First-principles data

At the r2SCAN+rVV10 level, SrTiO$_{3}$ (perovskite, 8 f.u. cell, 1 Ca in place of Sr) (zero applied stress) (remark: not checked against measurements) shows an E − 0.875 E(perovskite SrTiO$_{3}$) − 0.125 E(perovskite CaTiO$_{3}$) of 33.5 meV per formula unit.